Simulation summary

- Cr2PdTe6 [#162], under uniaxial strain of +0.5% in the [11-20] direction: r2SCAN+rVV10 volume 26 Å3/atom
- BaNi2O3 [#65]: DFT-PBEsol volume 14 Å3/atom
- Fe5Pb [#164]: BEEF-vdW volume 14 Å3/atom
- CsVSe2 [#15], AFM, alternating (110) planes: DFT-PBEsol volume 32 Å3/atom
- PbZn7O8 [#156], biaxial ε∥ = +3%, (0001) plane: DFT-r2SCAN volume 13 Å3/atom
- ordered Cd0.5Zn0.5Te [#160], biaxial ε∥ = -3%, (0001) plane: DFT-PBEsol volume 30 Å3/atom
- Ba2GeO2S2 [#11]: MACE-MPA-0 (machine-learned potential) volume 23 Å3/atom
- C2H6Zn [#14], P = 1 GPa: DFT (LDA) volume 8 Å3/atom